First-principles data

BaCuSe2O6 (#15), at 300 kelvin by r²SCAN -> lattice thermal conductivity within one 100 nm grain (a) 0.91 W/(m K), lattice thermal conductivity within one 100 nm grain (b) 1.9 W/(m K), lattice thermal conductivity within one 100 nm grain (c) 1.3 W/(m K)
ordered Cd0.25Zn0.75O (#31), at 300 kelvin by r²SCAN -> lattice thermal conductivity within one 100 nm grain (a) 6.9 W/(m K), lattice thermal conductivity within one 100 nm grain (b) 5.8 W/(m K), lattice thermal conductivity within one 100 nm grain (c) 8.3 W/(m K)
Sr2GeO4 (Fddd), at 300 K by r²SCAN -> lattice thermal conductivity within one 100 nm grain (a) 3.3 W/(m K), lattice thermal conductivity within one 100 nm grain (b) 3.8 W/(m K), lattice thermal conductivity within one 100 nm grain (c) 3.5 W/(m K)
GaIn2As3 (#119), at 600 kelvin by r2SCAN+rVV10 -> lattice thermal conductivity within one 100 nm grain (a) 4.1 W/(m K), lattice thermal conductivity within one 100 nm grain (b) 4.1 W/(m K), lattice thermal conductivity within one 100 nm grain (c) 2.7 W/(m K)
Y2SrSe4 (#63), at 600 kelvin by r2SCAN+rVV10 -> lattice thermal conductivity within one 100 nm grain (a) 1.2 W/(m K), lattice thermal conductivity within one 100 nm grain (b) 0.87 W/(m K), lattice thermal conductivity within one 100 nm grain (c) 0.80 W/(m K)
calcium magnesium silicide (#62), at 300 kelvin by r²SCAN -> lattice thermal conductivity within one 100 nm grain (a) 4.2 W/(m K), lattice thermal conductivity within one 100 nm grain (b) 4.3 W/(m K), lattice thermal conductivity within one 100 nm grain (c) 4.1 W/(m K)
CaSr2Ba3O6 (#12), at 300 kelvin by r²SCAN -> lattice thermal conductivity within one 100 nm grain (a) 1.8 W/(m K), lattice thermal conductivity within one 100 nm grain (b) 1.7 W/(m K), lattice thermal conductivity within one 100 nm grain (c) 1.8 W/(m K)
YbKS2 (#166), at 300 kelvin by r²SCAN -> lattice thermal conductivity within one 100 nm grain (a) 5.9 W/(m K), lattice thermal conductivity within one 100 nm grain (b) 5.9 W/(m K), lattice thermal conductivity within one 100 nm grain (c) 1.5 W/(m K)